At the r²SCAN ΔSCF on r²SCAN+rVV10 geometries level, an O atom (in C5HF6O2; bonded to C, and to Cu of the surface; one of 2 alike) of reacted hexafluoroacetylacetone (enol) (split into C5HF6O2 (on Cu) and H (on O)) on clean Cu₂O(111) (surface coverage 0.81 nm⁻²) (remark: not checked against measurements; another termination may be more stable; the surface is metastable, as it has a lower form; includes a rearrangement of the slab; other products may be lower) shows an initial-state part of the O 1s shift (relative to O bonded to C in gaseous Hhfac) of 0.53 eV.
According to HSE06 on r²SCAN geometries, the F-43m phase of InAs with Ca-for-In substitution at 6.25% of the In positions (doping level 1.1×10²¹ cm⁻³) (ordered doping with neutral centers, lattice parameters constrained to undoped r2SCAN+rVV10 values, excluding spin-orbit coupling) (remark: this method missed its lab check) has a computed E_g(charged) − E_g(neutral) for the undoped host with as many holes in jellium of -0.011 eV, an optical bandgap increase of the undoped host with as many holes in a homogeneous neutralizing background of 0.585 eV, an optical effective mass for the same hole doping modelled by a uniform neutralising background instead of dopants of 0.478 mₑ and an unscreened plasmon energy of the undoped host at matched hole density in a homogeneous neutralizing background of 1.79 eV.
According to spin-polarized r²SCAN+rVV10 on geometries relaxed without spin, (001)-oriented polar orthorhombic Hf₀.₅Zr₀.₅O₂ (space group Pca2_1) between short-circuited (110)-oriented tungsten electrodes (8 cation planes thick, ordered alloy, bcc W strained to fit the film, abrupt single-domain model, polarization counted from cubic fluorite, with V in place of all the outermost cations and 1/2 O added for each outermost cation at its top interface) (remark: not checked against measurements; an energy is sensitive to spin) has a [E(P↑) − E(P↓)]/A of -0.73 J m⁻².
At the PBE0-D3(BJ) on r²SCAN+rVV10 geometries level, the reaction In-O + NH3 → In-NH2 + H-O of one molecule with one In-O bond in amorphous In2O3 (at one 2.15 Å bond picked as typical, with the attacked In bonded to 5 O, and the leaving O to 4 In at angles of 99°, 102° and 107° to the bond) (remark: the same calculation in r2SCAN+rVV10 missed its lab check on reaction energies; a learned potential made the glass; other bonds change too; the search is unsure in glasses with a metal; the attacked bond doesn't fully break) shows a reaction energy relative to the gas-phase molecule and the pristine glass (negative = exothermic) of 1.13 eV.
According to G0W0@ωB97X-D3(BJ)//ωB97X-D3(BJ), gaseous BuPO3H2 (name: butylphosphonic acid) (remark: not checked against measurements) has an IE of occupied level 17, numbered from the top with degenerate levels merged of 20.4 eV, an IE of occupied level 18, numbered from the top with degenerate levels merged of 21.9 eV, an IE of occupied level 19, numbered from the top with degenerate levels merged of 24.1 eV, an IE of occupied level 20, numbered from the top with degenerate levels merged of 25.7 eV, an IE of occupied level 21, numbered from the top with degenerate levels merged of 29.9 eV and an IE of occupied level 22, numbered from the top with degenerate levels merged of 32.4 eV.
According to HSE06 hybrid DFT, a H–Li defect pair (Hᵢ–Li_Al) in AlN (charge 0, spin 1/2, about Cs symmetry, nucleus: N with 3 Al at 1.82 to 1.85 Å and 1 Li at 1.89 Å, 3.41 Å from the atom with the most spin, mean of 2 alike) has a p-orbital spin population in the atom's PAW sphere of 0.018 electrons.
According to LAK on r²SCAN geometries, an O atom (bonded to 3 In and 1 Ga at 2.00 to 2.36 Å) in amorphous multicomponent oxide with In, Ga and Zn cations in a mole ratio of 10:1:1 (non-defective cell, melt-quench realization 6) (remark: such values missed their lab check; a learned potential made the glass) has a ¹⁷O quadrupole coupling constant (C_Q) of 1.51 MHz.
According to r2SCAN meta-GGA, F-segregated Cu(111)/Ti(0001) coincidence interface (substituting for Cu on the interface plane, one solute atom per 0.66 nm², matched at 4:3 surface cells, rotated by 30°, Ti strained by -0.6% and -0.6%) (remark: not checked against measurements; an idealized interface, with no sites tried inside the Ti; the solute relaxes over 1 Å off that site) has a solute segregation energy, referenced to a substitutional site in bulk Cu (negative values favour segregation) of -1.84 eV.
At the PBEsol on HSE06 geometries level, an Y–C defect pair (Y_Zr–C_O) in m-ZrO₂ (charge 0, spin 1/2, on the O site with 3 Zr at a mean 2.09 Å, about C1 symmetry, nucleus: Zr with 7 O at 2.04 to 2.28 Å, 3.17 Å from the atom with the most spin) (remark: the isotropic part is numerically unsure by about 3 MHz; the isotropic part lacks core polarization) shows an isotropic hyperfine parameter a for zirconium-91 of -18.2 MHz.
At the r²SCAN on HSE06 geometries level, a vacancy–F defect pair (V_O–F_O) in A-type La₂O₃ (charge -3, spin 1, on the O site with 6 La at a mean 2.73 Å and the O site with 4 La at a mean 2.39 Å, about C1 symmetry, nucleus: La with 5 O at 2.35 to 3.01 Å and 1 F at 2.91 Å, with the most spin) (remark: the ground state is unsure) shows a ∫(ρ↑ − ρ↓) dV over the atom's Voronoi cell of 0.372 electrons.
According to r²SCAN ΔSCF on r²SCAN+rVV10 geometries, a surface Zn atom (bonded to 2 O and 2 F, and to O of the adsorbate; 2.6 Å below the adsorbate-free surface's top heavy atom) beside reacted acetylacetone (enol) (split into C5H7O2 (on Zn) and H (on O)) on fluorinated wurtzite ZnO(101̄0) with 11.9 F per nm² (surface coverage 0.75 nm⁻²) (remark: its lab check passed, but had no case like this; the surface is metastable, as it has a lower form; other products may be lower) has a Zn 2p3/2 binding energy shift relative to the substrate peak of 0.67 eV, an initial-state component of the Zn 2p3/2 binding energy shift with respect to the substrate line of 0.13 eV and a Zn 2p3/2 core-level shift from the substrate line (final-state part only) of 0.54 eV.
According to r²SCAN ΔSCF on r²SCAN+rVV10 geometries, an O atom (in C5H3F6O2; bonded to C, and to Si of the surface; accepting an H bond from O) of reacted hexafluoroacetylacetone (enol) (turned into C5H3F6O2 (with H from the slab, on Si)) on H/Si(110) (1 ML, one H on each top Si) (surface coverage 0.80 nm⁻²) (remark: its lab check passed, but had no case like this; other products may be lower) has an O 1s binding energy (referenced to the vacuum level of the adsorbate-free surface, calibrated to one measured line) of 536.87 eV.
At the r²SCAN with HSE06 band edges level, a Pb substitutional on Ge in hexagonal GeO₂ (remark: spin-orbit coupling matters here, and is left out; the host's gap may be too narrow) shows a (0/2-) defect level above the top of the valence band of 4.16 eV and a (0/2-) defect level below the bottom of the conduction band of 1.33 eV.
At the r²SCAN ΔSCF on r²SCAN+rVV10 geometries level, a C atom (in a molecule with no bond to the surface; bonded to O and Co; one of 2 alike) of intact adsorbed CoCp(CO)2 on amorphous InGaZnO4 with 6.9 OH per nm² (coverage 0.86 per nm²) (remark: not checked against measurements; one small patch, and a learned potential made the glass; the surface is metastable, as it has a lower form) shows an initial-state part of the C 1s shift (relative to C bonded to O and Co in gaseous CoCp(CO)2) of 0.67 eV.
At the DFT (PBEsol) level, interstitial Fe in anatase (TiO₂) (at the global minimum of its migration energy profile) (remark: not checked against measurements) shows a relaxation volume (charge state +3, electron reservoir at the VBM) of 11.6 Å3 and a relaxation volume ΔV_rel of the +3 charge state, Fermi energy at the conduction band edge of 8.0 Å3.
At the r2SCAN meta-GGA level, an O atom (bonded to 2 In and 2 Zn; 3.86 Å from the defect) at interstitial H (charge +1; as a hydroxyl; nearest metals Zn at 2.4 Å, In at 2.6 Å, In at 2.8 Å, In at 2.9 Å and In at 3.0 Å) in a-InZnO (In:Zn = 2:1) (remark: such values missed their lab check; a learned potential made the glass; the structure isn't a minimum in HSE06; the sign means little, as η is near 1) shows a ¹⁷O quadrupole coupling constant (C_Q) of 2.39 MHz and an asymmetry parameter of the nuclear quadrupole interaction of 0.98.